Formula & System & Method & Remark & Binding energy per atom against isolated adatoms (positive if bound) [eV] & Energy to detach one atom as an isolated adatom [eV] \\
\hline
SiO$_2$(101)-supported In_4 (α-cristobalite phase, 2.4 –OSiMe3 and 2.4 –OH per nm² of surface) & lowest total energy among the structures sampled, no cluster-surface reaction & GGA-PBEsol & the same calculation in r2SCAN+rVV10 missed its lab check; an atom lies within the surface; may include a change of the surface itself; includes the cost of raising sunken adatoms to the surface; the flat form isn't level & 0.93 & 1.71 \\